PdNiSn4 (P4/mmm) by TM => volume 20.9 Å³/atom
SnPtS4 (Imma) by r²SCAN (remark: without LO-TO splitting) => highest zone-center phonon frequency 345 cm-1
Sc4S2TeSeH4 (C2/m) by GGA-PBEsol => transverse speed of sound in a polycrystal 4.176 km/s, elastic Debye temperature 575.9 K
Sc2AlN3 (Cmcm) by GGA-PBEsol => bulk modulus 220 GPa